r2SCAN+rVV10 predicts that the reaction HfCl4 → HfCl3* + Cl* on aminated m-HfO$_{2}$(001) slab carrying bridge-bonded NH$_{2}$ (3.8 nm⁻²) and bridge-bonded OH (3.8 nm⁻²) (1.06 nm² supercell) (remark: this method missed its lab check on barriers; a lower path may exist; the slab has a lower form) has an E$_{a}$ from the adsorbed state of 1.74 eV and an apparent barrier (transition state vs. separated reactants) of -0.65 eV.

HSE06-D3(BJ)//r2SCAN+rVV10 predicts that the reaction Hf(MeCp)2Me(OMe) → Hf(MeCp)2(OMe)* + Me* (Hf(MeCp)2Me(OMe) = methoxo(methyl)bis(methylcyclopentadienyl)hafnium) on amorphous Al2O3 with 7.2 F per nm² (2.22 nm² cell) (remark: r2SCAN+rVV10 missed its lab check on barriers; a lower path may exist; a structure isn't fully relaxed; one patch of a glass that a learned potential made; the slab has a lower form) has an E$_{a}$ from the adsorbed state of 1.76 eV and an apparent barrier (transition state vs. separated reactants) of -0.56 eV.